First-principles data

the RuAl(100)/Ba$_2$SnO$_4$(001) interface was studied in r2SCAN+rVV10, where its minimum distance across the interface d$_{min}$ equals 2.19 Å and its dipole-induced potential shift at the interface equals 3.09 eV.